Simulation summary

* product complex of the vapor-phase ligand redistribution CoCl2 + AlH(CH3)2 → CoHCl + Al(CH3)2Cl, quartet electronic state: ωB97X-D3(BJ) molar entropy at 298 K and 1 bar referenced to the isolated reactants -149.9 J/(mol K), additional inter-reactant Cl–Al bond distance 2.31 Å, MBO of the extra Cl–Al bond between the two reactants 0.60, q_Hirshfeld (first reactant fragment) 0.09 e, sum of atomic spin populations over the first reactant 2.90
* amorphous InGaO_x (In/Ga = 1/1), O atom (neighbours Ga at 1.88 Å (which has 4 O), Ga at 2.00 Å (6 O), In at 2.27 Å (6 O), In at 2.43 Å (6 O)), quenched, defect-free, sample ID 6, 1 eV broadening applied, energy calibrant: measured ZnO peak: r²SCAN with half a core hole (remark: such values missed their lab check; a learned potential made the glass) rising-edge energy at 0.25 Mb in the O K-edge absorption spectrum 531.98 eV, normalized first moment of the O K-edge XAS spectrum over 528–548 eV 538.98 eV, O K-edge XANES peak energy (peak 1 of 3) 533.7 eV, O K-edge XAS peak position (peak 2 of 3) 535.7 eV, O K-edge absorption peak energy (3rd of 3 peaks) 537.9 eV
* a 3-atom Al cluster on bare TaC(100), lowest form found, unreacted with the surface: PBEsol (remark: the same calculation in r2SCAN+rVV10 missed its lab check) energy gain per atom on clustering of isolated adatoms (positive if clustering is favourable) 0.28 eV, detachment energy of one atom to an isolated adatom 0.31 eV, energy per metal atom referenced to the bulk phase of the metal 0.15 eV, E_b = (E_slab + n E_atom − E_cluster/slab)/n 3.66 eV
* β-Si3N4 [P63/m], interstitial Fe, neutral, 2 unpaired electrons: HSE06 distance between Fe and its 6 nearest N neighbours 2.47 Å, stretching force constant between iron and each of its 6 nearest nitrogen atoms 0.7 eV/Å²
* amorphous mixed oxide of indium, gallium and zinc in the atomic proportions 1:1:2, O atom (of a hydroxyl; neighbours Zn at 2.10 Å (which has 4 O), In at 2.18 Å (6 O), In at 2.35 Å (5 O); H at 0.996 Å; 1.0 Å from the defect) at interstitial H (charge +1; as a hydroxyl; nearest metals Zn at 2.2 Å, Zn at 2.5 Å, In at 2.6 Å, In at 2.8 Å and In at 2.8 Å), 1 eV broadening, energies calibrated against the measured ZnO peak: LAK with a full core hole on r²SCAN geometries (remark: not checked against measurements; a learned potential made the glass) O K-edge XAS peak cross-section (1st of 3 peaks) 1.04 Mb, X-ray absorption cross-section σ at the 2nd of 3 O K-edge peaks 1.24 Mb, O K-edge XAS peak height (absolute cross section, 3rd of 3 peaks) 0.29 Mb
* HfC [Fm-3m, No. 225], glide on (111) with slip vector 1/2[1-10]: r2SCAN (remark: not checked against measurements) unstable stacking fault energy γ_usf with relaxation only normal to the slip plane 3639 mJ/m², fraction of the full slip at which the generalized stacking fault energy peaks, relaxed only along the normal 0.5, maximum restoring stress, relaxation along the plane normal only 34.70 GPa
* amorphous mixed oxide of indium, gallium and zinc in the atomic proportions 1:1:4, metal with a share of the trapped electrons at an O vacancy (charge 0): HSE06 on r²SCAN geometries (remark: such values missed their lab check; a learned potential made the glass; some sites include a lasting rearrangement of the glass) ⁷¹Ga QCC magnitude (C_Q), avg. of 12 sites where the metal is Ga 17.4 MHz, min abs(C_Q) of ⁷¹Ga for 12 sites with Ga as that atom 7.9 MHz, max abs(C_Q) of ⁷¹Ga for 12 sites with Ga as that atom 34.8 MHz, 1σ dispersion of the absolute quadrupole coupling constant C_Q of gallium-71 over 12 sites occupied by gallium 7.5 MHz
* amorphous mixed oxide of indium, gallium and zinc in the atomic proportions 1:3:6, Zn atom (bonded to 4 O at 1.92 to 2.05 Å), defect-free quenched configuration #5: r²SCAN with semicore states (remark: such values missed their lab check; a learned potential made the glass) C_Q(⁶⁷Zn) 29.1 MHz
* cubic GaP, niobium on the gallium site, charge +1, spin 1/2, about D2d symmetry, nucleus: Nb with 4 P at 2.42 Å, part of the defect and with the most spin: HSE06 (remark: transition-metal guests' couplings missed their lab check; much of the isotropic part may be the PAW potential's error; the PAW potential put a test molecule's isotropic part far off; the orbital term is left out, and may be large) isotropic hyperfine parameter a(⁹³Nb) -83.7 MHz
* the gas-phase ligand exchange GaHF2 + SiH4 → GaH2F + SiH3F: ωB97X-D3(BJ) distance between the newly bonded Ga and H atoms in the first product 1.55 Å, BO_Mayer(Ga–H) of the new bond in product 1 0.96, partial atomic charge (Hirshfeld) on Ga in product 1 0.54 e, Si-F bond length in the second product (bond formed by the reaction) 1.61 Å, second-product Mayer bond order for the newly created Si–F bond 1.06, Hirshfeld charge of the silicon atom in the second product 0.43 e
* gas-phase abstraction reaction of Cl atoms with IrH(CO)4 to give Ir(CO)4 and HCl: PW6B95-D3(BJ)//ωB97X-D3(BJ) (remark: the same calculation in ωB97M-V missed its lab check on activation energies; strong spin-orbit coupling is left out) Δ‡H at 298 K (doublet PES, referenced to separated reactants) -55.4 kJ mol⁻¹
* sapphire (Al2O3), defect pair of magnesium on the aluminum site and fluorine on the oxygen site, charge +1, spin 1/2, about C1 symmetry, nucleus: Al with 6 O at 1.83 to 1.98 Å, 1.88 Å from the atom with the most spin: r²SCAN on HSE06 geometries (remark: HSE06, which gave the structure, may spread the hole too far; the isotropic part lacks core polarization) ²⁷Al isotropic hyperfine coupling constant -18.6 MHz, ²⁷Al dipolar hyperfine coupling b (A_∥ = a_iso + 2b) 0.50 MHz
* Sr on Hf's site in a stack of monoclinic HfO2(010) between Mo(110) electrodes with 5.6 more O per nm², 2.9 Å from the electrode's outer plane at interface 1, at a site bonded to 7 O, 9.4×10¹³ per cm²: LAK (remark: one site in one model; not checked against measurements) formation energy at the Fermi level of the electrode, with fcc Sr and hcp Hf as reservoirs 1.94 eV
* the reaction MoOCl4* + Si* → MoOCl3* + SiCl* on Si-terminated Mo3Si(110) precovered with 8.9 Si per nm², 1.35 nm² cell: harmonic transition-state theory on r²SCAN+rVV10//rev-vdW-DF2 (remark: the same calculation in rev-vdW-DF2 missed its lab check on clean surfaces' barriers; an adsorbed state may be short-lived; it may split as it lands; only an estimate, as no saddle converged; may be too fast, as any rise to the separated fragments isn't counted) lg(k_f/s⁻¹) at 200 °C, site-normalised, unit coverages 11.2, lg(k_f/s⁻¹) at 300 °C, site-normalised, unit coverages 11.5, lg(k_f/s⁻¹) at 400 °C, site-normalised, unit coverages 11.8
* rearranged form of hydroxylated hexagonal La2O3(0001), with OH, recoil ejection of OH from the surface, center-of-mass impulse on OH along the outward normal, with its O atom 0.76 Å below the highest atom and 2 O-La bonds to the substrate, cell area 1.20 nm², T = 0 K: HSE06 on r²SCAN geometries (remark: not checked against measurements) unrelaxed binding energy of OH (cost of removal as a neutral unit, all atoms fixed) 5.45 eV
* θ-TaN(0001), with a full layer of NH in the places of the next N, reaction N-Ta(NtBu)(NEt2)2* + H → N-Ta(NtBu)(NEt2)(NEtCHMe)* + H2 (hydrogen abstraction by a radical; following N-H* + Ta(NtBu)(NEt2)3 → N-Ta(NtBu)(NEt2)2* + HNEt2; the grafted Ta is bonded to one N of the surface), lateral cell area of 0.89 nm²: RPBE//r²SCAN+rVV10 (remark: not checked against measurements; its electronic state is in doubt) energy cost of desorbing the gaseous product from the surface -0.07 eV
* hydroxylated monoclinic HfO2(001), with 7.6 bridging OH per nm², surface O atom (bonded to 2 Hf, and to Hf of the adsorbate; 0.1 Å below the adsorbate-free surface's top heavy atom; one of 2 alike) beside the adsorbed product of the step O-H* + O-Hf(C5H5)(NMe2)2* → (O)2Hf(C5H5)(NMe2)* + HNMe2 (earlier: HfCp(NMe2)3 binds at O-H and loses NMe2 as HNMe2), coverage 0.95 per nm²: PBEsol ΔSCF on r²SCAN+rVV10 geometries (remark: its lab check passed, but had no case like this; the product may have lower forms) O 1s binding energy (referenced to the vacuum level of the adsorbate-free surface, calibrated to one measured line) 535.13 eV, O 1s binding energy shift relative to the substrate peak -0.27 eV
* InAl3P4 [P-43m, No. 215], bismuth on the phosphorus site, ordered phase of the alloy: HSE06 q_max (stable charge states) 1 e, minimum stable charge state 0.00 e
* gaseous Si(SiCl3)Cl, name: chloro(trichlorosilyl)silicon: G0W0@ωB97X-D3(BJ)//ωB97X-D3(BJ) electron binding energy of occupied level 1, numbered downward from the highest with degenerate levels taken together 9.2 eV, electron binding energy of occupied level 2, numbered downward from the highest with degenerate levels taken together 11.9 eV, electron binding energy of occupied level 3, numbered downward from the highest with degenerate levels taken together 12.2 eV, electron binding energy of occupied level 4, numbered downward from the highest with degenerate levels taken together 12.8 eV, electron binding energy of occupied level 5, numbered downward from the highest with degenerate levels taken together 13.1 eV, electron binding energy of occupied level 6, numbered downward from the highest with degenerate levels taken together 14.1 eV
* amorphous mixed oxide of indium, gallium and zinc in the atomic proportions 3:1:1, In atom (bonded to 5 O; 3.15 Å from the defect) at interstitial H (charge -1; as a hydroxyl; nearest metals Zn at 2.5 Å, Ga at 2.7 Å, In at 2.7 Å, Zn at 2.7 Å and In at 2.9 Å): r2SCAN (remark: not checked against measurements; a learned potential made the glass; it may ionize in a larger cell; metals trap two of the electrons, and in HSE06 such forms are almost never as stable as charge +1; without the cell's charged background, about 0.2 eV higher per unit of positive charge; with the core hole its sign may differ) initial-state In 1s binding energy relative to the average for indium in the defect-free film -0.01 eV, In 1s binding energy shift in the initial-state approximation, relative to the same atom without the defect 0.07 eV
* free-standing fluorite (Fm-3m) CeO2(111) slab with 5 cation layers, bare slab subjected to a biaxial strain of -2%: r²SCAN+rVV10 (remark: not checked against measurements; the k-mesh can miss a band edge) electron affinity (EA) based on the bulk conduction band edge, averaged over the top and bottom surfaces 4.63 eV
* aqueous-phase reaction between HF and SiH(OH)(GeH3)2 forming SiHF(GeH3)2 and H2O, in pure water, 1 M undissociated molecules, continuum solvation only: ωB97M-V/SMD//B3LYP-D4 (remark: checked against only a few measurements; the continuum hydrates HF too weakly) ΔG_rxn at 25 °C -32.8 kJ mol⁻¹, electronic energy of reaction -41.2 kJ mol⁻¹
* aqueous conversion of [Sr(C2H4NO2)(OH)(H2O)6] (distorted dodecahedral, singlet, ligand bound by 1 carboxyl O) to [Sr(C2H4NO2)(OH)(H2O)4] (capped octahedral, singlet, ligand bound by 1 amine N and 1 carboxyl O), balanced by liquid water; ligand, in any protonation state: glycinate: LC-ωPBE-D3(BJ)/SMD//B3LYP-D4 with no outer waters (remark: not checked against measurements) standard Gibbs free energy change at 25 °C -10.1 kJ mol⁻¹
* a bilayer of GaSe-type GaInS2 (S-Ga-In-S from the bottom) on SnSe2 in AbC CbbC stacking, sites lettered from the bottom, anions in capitals, strained to a common lattice: optB86b-vdW (remark: not checked against measurements) electrostatic potential of the top vacuum region relative to the bottom one -213.4 mV
* Ga dangling bond back-bonded to three As atoms near the HfO2/GaAs(110) interface, 1.0 Å into the GaAs from interface 2, the lower (110) face of GaAs against HfO2, total charge 0, reaction: Ga• + H2O → Ga-OH + H: LC-ωPBE + transition-state theory with a kT/h prefactor (remark: one path at one site in one model; the dangling bond's spin starts on another atom; the released atom ends up bonded, not free; the reactants have a lower arrangement; not checked against measurements) lg(k_f/s⁻¹), ZPE-corrected, at 125 °C 8.3, lg(k_f/s⁻¹), ZPE-corrected, at 400 °C 10.4
* near-interface N vacancy in Al2O3/Al0.25Ga0.75N(0001), Al0.25Ga0.75N (000-1) N-face against Al2O3, interface 2, 3.5 Å into Al0.25Ga0.75N, site bonded to 4 Ga: HISS (remark: one site in one model; a metastable level in HSE06; not converged with the cell's size; the same calculation in HSE06 missed its lab check) ε(+3/+2) − E_VBM, Al0.25Ga0.75N 1.65 eV
* the reactant complex of the gas-phase abstraction SiCl(CH3)3 + O → SiCl(CH2)(CH3)2 + OH, triplet: r²SCAN-D4//ωB97X-D3(BJ) (remark: not checked against measurements) relative enthalpy at 298 K (vs. separated reactants) -11.7 kJ mol⁻¹
* Co(0001) with an adatom, reaction Co(hfac)* + Hhfac(g) → Co(hfac)2* + 0.5 H2(g) at the added Co atom (originally bonded to 3 Co), 1.31 nm² cell: r²SCAN+rVV10 (remark: not checked against measurements; a state may be metastable; crowded by its periodic images) reaction energy for uptake of the ligand -2.72 eV
* clean Pt(111) surface, Cl atom (bonded to 3 Pt of the surface) of adsorbed atomic Cl, surface coverage 0.94 nm⁻²: PBEsol ΔSCF on r²SCAN+rVV10 geometries (remark: not checked against measurements) BE(Cl 2p3/2) + Φ(adsorbate-free surface) − BE(Cl 2p3/2, Cl bonded to H in HCl gas) -2.93 eV
* 4H-SiC [P63mc, No. 186], defect pair of a silicon-on-carbon antisite and scandium on the silicon site, 4H polytype, charge +3, Cs symmetry, local vibrational mode: the 3rd highest of 3, mostly of atoms other than the defect's Si, in a phonon gap: RPBE at r²SCAN's lattice (remark: its lab check passed, but had no case like this) harm. freq. 639 1/cm
* amorphous GaZnO_x (Ga/Zn = 1/1), Ga atom (bonded to 4 O; 2.06 Å from the defect) at an O vacancy (charge +2; the missing O was bonded to 2 Ga and 1 Zn; nearest metals Zn at 1.5 Å, Ga at 2.1 Å, Ga at 2.9 Å, Zn at 3.1 Å and Ga at 3.3 Å): r2SCAN (remark: not checked against measurements; a learned potential made the glass; includes a lasting rearrangement of the glass; without the cell's charged background, about 0.2 eV higher per unit of positive charge; with the core hole its sign may differ) initial-state Ga 1s binding energy relative to the average for gallium in the defect-free film 0.04 eV, Ga 1s binding energy shift in the initial-state approximation, relative to the same atom without the defect 0.07 eV
* amorphous SiOCN with 11% H (modelled as Si40O40N18C10H14), reaction Si-C + CH3OH → Si-OCH3 + H-C of one molecule with one Si-C bond, mean over 3 typical bonds: r²SCAN+rVV10 (remark: barely checked against measurements; the glass is a bond-switching model; probably about 0.2 eV too low, to judge by coupled cluster on molecules) barrier height ΔE‡ relative to the infinitely separated molecule and glass 2.24 eV, energy barrier relative to the most stable pre-reaction complex at the bond 2.79 eV